At the r²SCAN level, Co-for-Al substitution at the Σ11 (113)[1-10] STGB of L1₂-ordered Al$_3$Sc (1.81 at/nm² of solute) (remark: the solute's site lies off the boundary plane) shows a nearest-neighbour Co–Al spacing (minimum) of 2.59 Å, a nearest-neighbour Co–Sc spacing (minimum) of 2.84 Å, a QTAIM (Bader) atomic charge of the Co solute of -1.02 e and an expansion normal to the boundary relative to the clean boundary of -0.08 Å.